DFT results

With LDA on r2SCAN+rVV10 geometries, we obtain for V_O at the 180° (010) domain wall in orthorhombic Pca2_1 HfO2 (3-coordinate O site, defect at (0.25, 0.75, 0.25) of the nonpolar prototype cell, charge state +2, one per 53 Å² of a wall that preserves the tetragonal pattern and polar-layer registry) (remark: not checked against measurements; uncorrected for its images' field, which can attract the wall) a defect energy offset between the two domains, magnitude of 0.021 eV.